Simulation summary

| crystal | symmetry | theory | result |
|---|---|---|---|
| Tl3BaInI6 | I4mm, #107 | r2SCAN+rVV10 | dn_avg/dP 62.00 10⁻³ per GPa; maximum stress-optic coefficient 87 per TPa; largest longitudinal-mode acousto-optic figure of merit 152.64 10⁻¹⁵ s³/kg; max. Brillouin FOM (n⁷p²/ρv) 1371.4 10⁻⁹ m² s/kg |
| HfPd5 | Cmmm, #65 | DFT (PBEsol) | λ × mean-squared phonon energy 30 meV²; ω_log 15.7 meV |
| Sr3Mg5BeN6 | Cmc2_1, #36 | r2SCAN+rVV10, averaged at 300 K | average hole effective mass 2.79 m₀ |
| Na2H4Te2O7 | P-1, #2 | G0W0@r2SCAN (with r2SCAN's spin-orbit coupling added) | theoretical minimum direct band gap (G0W0+SOC) 6.22 eV; theoretical G0W0+SOC direct–fundamental gap difference 0.04 eV |
| PbC4O4 | C2/m | r2SCAN+rVV10 | net spin moment 0.00 Bohr magnetons per atom |
| NaTh3PbAs3 | Pm-3m, #221 | r2SCAN meta-GGA | atomic volume 29.2 Å^3/atom |
| TlInI2 | Amm2 | a calculation of effective masses (r2SCAN on HSE06+D3's structure, without spin-orbit coupling) | m*e along the lightest axis 0.19 m₀; electron effective mass in the heaviest direction 0.49 m₀; electron density-of-states effective mass 0.44 m₀; splitting between the lowest and next conduction bands at the conduction band minimum 0.89 eV; minimum CB to CB+1 separation ΔE_min around the CBM 0.71 eV; average hole effective mass 0.52 m₀ |
| CaBN | C2/m, #12 | r2SCAN meta-GGA | atomic volume 13.3 Å^3/atom |
| K2PdSe2 | Cmc2_1, #36 | r2SCAN meta-GGA | crystallographic density Dx 4.07 g/cm3; E_compound − E_competing phases 18 meV per atom; E_coh 3.21 eV atom⁻¹ |
| BaSnP | P4/nmm | optB86b-vdW | heat of formation -0.80 eV atom⁻¹ |
| sodium hydride | Fm-3m, #225 | HSE06 hybrid DFT | theoretical Eg (direct) 5.84 eV |
| BiGaO3 | Cm, #8 | r2SCAN, of the electrons alone | real part of the refractive index 2.254; birefringence δ 0.214 |